Simulation summary

crystal  space group  case  theory  remark  result
single tantalum atom on the (111) face of platinum  -  without surface reaction  r²SCAN+rVV10  this method missed its lab check; the program warned about an electronic state  energy gain on adsorption of an isolated atom, E(slab) + E(free atom) − E(adatom/slab) 8.31 eV
the aqueous cleavage of the Si-Si bond of SiH(SiH3)2-SiH3 (a cluster model of silicon) by water  -  1 further explicit water, in pure water, direct path with no adduct  r²SCAN-D4/SMD//B3LYP-D4  this method missed its lab check; the change with temperature is unreliable; a structure keeps a stray imaginary mode  log10 of the Eyring rate constant per bond (s⁻¹) in pure water at 80 °C -11.8; log10 of the Eyring rate constant per bond (s⁻¹) in pure water at 160 °C -8.5
ruthenia (RuO2)  P4_2/mnm, tetragonal  rutile-type structure, shear on (010) along [001], other stresses relaxed  RPBE  past the peak, where the crystal may have given way  τ_true(γ = 24.9%) 21.3 GPa
the aqueous reaction H2O + Si(OH)3(OGeF3) → Si(OH)4 + GeF3(OH)  -  undissociated molecules at 1 mol/L in pure water, no explicit solvent  LC-ωPBE-D3(BJ)/SMD//B3LYP-D4  checked against only a few measurements  Gibbs free energy of reaction at 25 °C -8.7 kJ/mol
CH3CH(CH3)OH* → CH3CH(CH3)O* + H* on Ru(0001) precovered with 0.6 cymene nm⁻²  -  1.59 nm² cell, cymene: p-cymene  rev-vdW-DF2  -  d(O–H) at the transition state for the bond being cleaved 1.42 Å; abs(ν_imag) at the TS, rigid slab 1176 cm-1; net atomic Bader charges summed over the adsorbate in the transition state -0.37 e; ΔZPE‡ (forward) -0.24 eV
amorphous Ga-Zn oxide (Ga:Zn = 1:1)  -  Ga atom (bonded to 4 O; 2.96 Å from the defect) at an O vacancy holding one H (charge +1; as H on metal; the missing O was bonded to 1 Ga and 3 Zn; nearest metals Zn at 2.0 Å, Zn at 2.0 Å, Ga at 2.1 Å, Zn at 2.1 Å and Ga at 3.2 Å)  r²SCAN  such values missed their lab check; a learned potential made the glass; the sign means little, as η is near 1  ⁷¹Ga NMR quadrupolar coupling parameter C_Q 4.9 MHz; η_Q 0.94
CC(O)CC(O)O adsorbed on the Ir(100) surface  -  -  rev-vdW-DF2  -  Bader net charge Q_ads -1.08 e; Δφ on adsorption at 1.19 nm² per adsorbate 0.77 eV; highest adsorbate normal-mode frequency (harmonic approximation) 1764 cm-1
amorphous In-Ga-Zn oxide (In:Ga:Zn = 3:1:2)  -  In atom (neighbours O at 2.06, 2.10, 2.13, 2.13 and 2.17 Å; nearest metal Zn at 2.87 Å; 6.23 Å from the defect) at an O vacancy holding one H (charge 0; as H on metal; the missing O was bonded to 2 In and 1 Ga; nearest metals Ga at 1.8 Å, In at 2.4 Å, In at 2.5 Å, Ga at 3.1 Å and Zn at 3.2 Å)  HSE06 on r²SCAN geometries  not checked against measurements; a learned potential made the glass; it may ionize in a larger cell; this method's Ga and In couplings were 30 to 70% too small in two measured radicals; the isotropic part lacks core polarization; this form is never the stable one in HSE06  Fermi contact term for ¹¹⁵In 86.0 MHz; principal hyperfine parameter A_ii of ¹¹⁵In (smallest in magnitude) 84.0 MHz; principal value of A(¹¹⁵In) with the second-largest magnitude 84.0 MHz; principal hyperfine parameter A_ii of ¹¹⁵In (largest in magnitude) 91.0 MHz
the gas-phase oxidative addition Rh(hfac)(CO)2 + CH3CH2I → Rh(C2H5)(hfac)I(CO)2  -  hfac: hexafluoroacetylacetonate  ωB97M-V//ωB97X-D3(BJ)  -  quantum tunnelling correction factor at 100 °C from the Eckart model for the highest transition state 1.1; quantum tunnelling correction factor at 200 °C from the Eckart model for the highest transition state 1.1; quantum tunnelling correction factor at 300 °C from the Eckart model for the highest transition state 1; quantum tunnelling correction factor at 400 °C from the Eckart model for the highest transition state 1
elemental silicon (Si)  -  complex formed by the silicon self-interstitial and a substitutional gold dopant, net magnetization 0 μB (q = +1), 1 μB (q = 0)  DD-r²SCAN  it has rearranged away from the named sites; one charge is never the lowest (negative U); such values missed their lab check  lattice relaxation energy in charge state +1, starting from the relaxed structure of charge state 0 0.19 eV
beta-trisilicon tetranitride  P6_3/m, hexagonal  phosphorus incorporated on the nitrogen sublattice, 6h N site, q = -2, P off-site  PBEsol (partly with r²SCAN force constants) + T-matrix  not checked against measurements; the defect's scattering is probably a little low; a charged defect's resonance can depend on the cell's size; this method makes the pure crystal's conductivity far too high  f_res,min from the phonon scattering phase shifts, sharp or broad resonance 4.4 THz
the aqueous cleavage of the In-O bond of In(OH)2(H2O)-OIn(OH)2(H2O) (a cluster model of In2O3) by HCl  -  3 further explicit waters, etchant at 1 mol/L, its parts already together, a path on which the metal first binds the new group  ωB97M-V/C-PCM//B3LYP-D4  this method missed its lab check; includes the metal's uptake of water; the metal may hold too few waters; forms with a further bridge, which can be much lower, were left out  ΔG_RC relative to isolated reactants (T = 25 °C) -133.5 kJ/mol; activation free energy from the separated reactants to the first transition state (In–Cl bond formation) at 25 °C -119.1 kJ/mol; ΔG(INT) relative to isolated reactants (bond unbroken, new metal-bound group other than H₂O, T = 25 °C) -156.5 kJ/mol; Gibbs energy at 25 °C of the second transition state, where the indium–oxygen bond breaks, referenced to infinitely separated reactants -118.2 kJ/mol; product-complex free energy at 25 °C, referenced to the free reactants -126.8 kJ/mol
gaseous Si(CH2Ph)Cl3  -  name: (benzyl)trichlorosilane  G0W0@ωB97X-D3(BJ)//ωB97X-D3(BJ)  not checked against measurements  binding energy of occupied level 19, counted from the highest, with levels of like energy grouped 22.3 eV; binding energy of occupied level 20, counted from the highest, with levels of like energy grouped 23.8 eV; binding energy of occupied level 21, counted from the highest, with levels of like energy grouped 24.5 eV; binding energy of occupied level 22, counted from the highest, with levels of like energy grouped 25.3 eV; binding energy of occupied level 23, counted from the highest, with levels of like energy grouped 26.4 eV; binding energy of occupied level 24, counted from the highest, with levels of like energy grouped 26.6 eV
a single Ag adatom on two layers of pseudomorphic Ag on Mo(110)  -  -  GGA-PBEsol  the same calculation in r2SCAN+rVV10 missed its lab check on metal adatoms; the added element's arrangement is assumed  E_ad, free-atom reference (negative for exothermic adsorption) -2.552 eV
rutile germanium(IV) oxide  P4_2/mnm, tetragonal  complex formed by silicon incorporated on the germanium sublattice and arsenic incorporated on the germanium sublattice, charge -1, atom: As with 6 O at 2.02 to 2.05 Å, part of the defect  r²SCAN  -  ground-state q_Bader(As) 1.91 e
α-cristobalite SiO2(101) with 4.9 single silanols per nm²  -  band of the O-H stretch of weakly hydrogen-bonded OH bonded to Si (one mode per cell) at the reacting site after the step Zn-O-H* + Hf(NMe2)4 → Zn-O-Hf(NMe2)3* + HNMe2 (earlier: ZnMe2 binds at O-H and loses Me as CH4, then H2O replaces the grafted group's Me with OH, releasing CH4), 1.6 nm² cell  rev-vdW-DF2  such values missed their lab check in r2SCAN+rVV10; the product may have lower forms  harmonic wavenumber 3458 cm-1
initially unpassivated rhodium (111) surface with bromine adsorbed to an areal density of 8.0 atoms/nm²  -  reaction Br(g) → Br(surface), surface area of 0.75 nm² per cell  r²SCAN+rVV10  this method missed its lab check; r2SCAN+rVV10's magnetism here may be an artefact  mean reaction energy between zero coverage and this coverage -3.02 eV
Pt/1T-HfS2 monolayer (single adatom)  -  -  r²SCAN+rVV10  this method missed its lab check on metal adatoms  E_ad, free-atom reference (negative for exothermic adsorption) -4.627 eV
amorphous gallium zinc oxide with an atomic Ga:Zn ratio of 2:1  -  Ga atom (bonded to 4 O; 2.69 Å from the defect) at an O vacancy (charge 0; the missing O was bonded to 3 Ga; nearest metals Ga at 1.4 Å, Ga at 1.9 Å, Ga at 2.7 Å, Zn at 3.2 Å and Ga at 3.5 Å)  HSE06 on r²SCAN geometries  such values missed their lab check; a learned potential made the glass  ⁷¹Ga NMR quadrupolar coupling parameter C_Q 44.3 MHz
B2H6 adsorbed on Ge(100)-(2×1), with one OH and one H on each dimer, and every OH on the same side of the row  -  coverage 0.78 per nm², intact  r²SCAN+rVV10  -  distortion energy of the surface on adsorption 0.03 eV; deformation energy of the adsorbate 0.01 eV; interaction energy between the distorted adsorbate and distorted surface -0.35 eV; E_ads,nl (nonlocal dispersion part of the adsorption energy) -0.18 eV
cubic boron nitride  -  complex formed by sulfur incorporated on the nitrogen sublattice and carbon incorporated on the nitrogen sublattice, charge +1, spin 1/2, about Cs symmetry, nucleus: N with 4 B at 1.53 to 1.59 Å, 2.57 Å from the atom with the most spin, mean of 2 alike  HSE  -  isotropic part of the nitrogen-14 hyperfine tensor 3.27 MHz; dipolar hyperfine coupling T of ¹⁴N (A∥ = A_iso + 2T) 1.65 MHz; Voronoi atomic spin population ρ 0.025 electrons; site-projected net spin of s character (PAW sphere) 0.001 electrons; N_p↑ − N_p↓ in the atom's PAW sphere 0.020 electrons
Ga on Si's site near the interface of SiO2 on Si(001) (model 3)  -  1.6 Å into the amorphous SiO2 from interface 2, at a site bonded to 4 O, Fermi level at the VBM of Si, against α-Ga and Si  r²SCAN  one site in one model; not checked against measurements  ΔE_f, charge state -1 3.27 eV
Ge–N bond breaking by OH⁻(aq) in the GeF3-NH2 cluster model of an oxidized Ge nitride surface  -  1 M etchant, 3 more waters treated explicitly, associative channel  ωB97M-V/C-PCM//B3LYP-D4  this method missed its lab check  relative Gibbs energy of TS4 (Ge-N bond breaking, 25 °C, separated reactants set to zero) -101.4 kJ/mol; product-complex free energy at 25 °C, referenced to the free reactants -130.1 kJ/mol
extra tungsten atom in a bond-switched, ordinary-density glassy SiO2 model  -  q = +1 e, Fermi level in mid-gap, arithmetic mean over the global-minimum sites of the cells  r²SCAN  not checked against measurements; the glass is a bond-switching model  solution energy referenced to bulk W 5.82 eV; solution energy (atomic W reference) -2.10 eV